Pca2₁ ZrO2 with Ga on 6.25% and Nb on 6.25% of the cation sites, stress-free, one quasi-random Zr28Ga2Nb2O64 cell by DFT-HSE06 (remark: not checked against measurements) => bulk modulus K (VRH) 177 GPa, Hill-averaged shear modulus 94 GPa
low-density non-crystalline InGaZnO4 (mass density 5.24 g/cm³), Ga atom (bonded to 4 O; 3.87 Å from the defect) at an O vacancy holding one H (charge +1; as H on metal; the missing O was bonded to 2 Ga and 1 Zn; nearest metals Ga at 1.8 Å, Ga at 2.1 Å, Zn at 2.7 Å, In at 3.6 Å and In at 3.9 Å) by LAK on r2SCAN geometries (remark: such values missed their lab check; a learned potential made the glass; the sign means little, as η is near 1) => ⁷¹Ga NMR quadrupolar coupling parameter C_Q 16.8 MHz
the gas-phase oxidative addition W(CO)5 + HCl → WHCl(CO)5 by ωB97X-D3(BJ) => Hirshfeld charge at the W center of the product 0.09 e
gas-phase reaction AlH2(OEt) → AlH2 + OEt by r2SCAN-D4//PBE0-D3(BJ) (remark: not checked against measurements) => BDE_298 452.8 kJ mol⁻¹
K atom dissolved interstitially in amorphous Si3N4, charge +1, Fermi level at mid-gap, mean over cells' lowest sites by DFT-r2SCAN (remark: not checked against measurements; a learned potential made the glass; the guest binds to a flaw of the glass in some cells; the glass settled further in some cells) => insertion energy relative to bulk K -0.66 eV, solution energy (atomic K reference) -1.51 eV
intact O2 molecule in the interstitial space of amorphous In–Ga–Zn oxide (In/Ga/Zn = 2/1/2), at a site beside a void where it rests at charge 0 as a triplet O2 molecule, with O bonded to no metal, and O bonded to Zn at 2.32 Å, Fermi level at the conduction band minimum, against O2 gas by HSE06 (relaxed in HSE06) (remark: a learned potential made the glass; not checked against measurements, and a related check on crystals missed; without dispersion; one site in one model; includes a lasting rearrangement of the glass) => formation energy in charge state -1 0.68 eV
Cu (space group Fm-3m), interstitial N at the 1/2⟨110⟩ 60° dislocation, Burgers vector 1/2⟨110⟩, line along ⟨110⟩, glide plane (111), one defect per 7.6 Å of line by r2SCAN on PBEsol geometries (remark: this method missed its lab check) => binding energy to the dislocation (positive = attractive) 0.48 eV
hydroxylated α-cristobalite SiO2(101) (single silanols, 4.9 OH/nm²), reaction O-H* + SiH2I2 → O-SiHI2* + H2 (first ligand exchange), 1.63 nm² cell by HSE06-D3(BJ)//r2SCAN+rVV10 with a ωB97M-V cluster correction (remark: not checked against measurements) => reactant adsorption energy (negative if bound) -0.71 eV, reaction energy with reactants and products at infinite separation -1.37 eV, relative energy of the adsorbed product state before desorption (separated reactants = 0) -1.44 eV, gaseous product desorption energy 0.07 eV
reaction 3 IrCl(CO)3(g) + 13/2 SiH4(g) → Ir3Si5(s) + 3/2 SiCl2(g) + 9 CO(g) + 13 H2(g) by ωB97M-V with measured sublimation enthalpies and rev-vdW-DF2's formation energy of the solid (remark: this method missed its lab check) => change in enthalpy on reaction, ΔH, at 298 K -2.64 eV
Ga2InAu2 (space group P63/mmc) by r2SCAN with spin–orbit coupling (remark: not checked against measurements) => (ħω_p,a)² 48.6 eV², ħ²ω_p² (Drude, E ∥ c) 20.5 eV²
bare (110)-oriented molybdenum surface, ordered monolayer of the alkyne C12H5F17 (R-C≡CH → RCC* + ½ H2, R = 1H,1H,2H,2H-perfluorodecyl), 3.58 molecules per nm², 1 per cell by rev-vdW-DF2 (remark: this kind of calculation missed its lab check) => z_max(molecules) − z_max(uncoated surface), excluding H atoms 13.9 Å
3C-SiC (space group F-43m), F on C's site, charge +1, F relaxed off the site, no free-carrier scattering, 1e20 defects/cm³ by r2SCAN + T-matrix and Boltzmann transport (remark: this method missed its lab check on dopants that give free carriers; the defect's scattering is probably a little low; may not be converged in the phonon mesh; its structure depends on the supercell's size) => lattice thermal conductivity (T = 300 K, boundary mean free path Λb = 20 nm) 28.3 W m⁻¹ K⁻¹, lattice thermal conductivity (T = 300 K, boundary mean free path Λb = 100 nm) 57.1 W m⁻¹ K⁻¹, lattice thermal conductivity (T = 300 K, boundary mean free path Λb = 1000 nm) 91.8 W m⁻¹ K⁻¹